According to AM05, SnMo2V3 in Cmmm, no. 65 has a density of states within about 0.4 eV of the Fermi level of 0.912 states/eV per atom.
At the r²SCAN level, an ordered Cd0.2Hg0.2Zn0.6Te(11-20) slab in R3m, no. 160 (4.4 Å thick film) shows an ionization energy of 5.6 eV.
At the GGA-PBEsol level, Al on the As site (site 2 of 2) in Sc8As3Se4 in C2/m, no. 12 (on 1 of 6 sublattice sites) shows a density of states within about 0.4 eV of the Fermi level of 0.477 states/eV per atom.
At the r²SCAN level, an AgPt4(001) slab in C2/m, no. 12 (6.0 Å thick film) shows a work function of 6.0 eV.
At the r²SCAN level, Si substituting for Ni in delta-Al3Ni2 in P-3m1 (1 in 18) shows a density of states within about 0.4 eV of the Fermi level of 0.221 states/eV per atom.
At the MS1 level, S on the Cl site in IrLi2Cl6 in R-3, no. 148 (doped with 4.17% sulfur) shows a density of states within about 0.4 eV of the Fermi level of 0.553 states/eV per atom, a spin polarisation near the Fermi level of -21.03 %, a net spin moment of the cell of 1.985 μB and a largest spin moment on one atom of 0.523 μB.
At the rMS-RPBEl level, vanadium on the Zr site in WC-type ZrTe (on 1 of 18 sublattice sites) shows a density of states within about 0.4 eV of the Fermi level of 0.334 states/eV per atom, a spin polarisation near the Fermi level of 20.20 %, a net spin moment of the cell of 1.422 μB and a largest spin moment on one atom of 2.250 μB.
At the r2SCAN+D3(BJ) level, I substituting for Te (site 1 of 3) in Mg2CdTe3 in Cc (1 in 18) shows a calculated widest gap near the Fermi level of 2.268 eV and a calculated gap between filled and empty levels of 0.000 eV.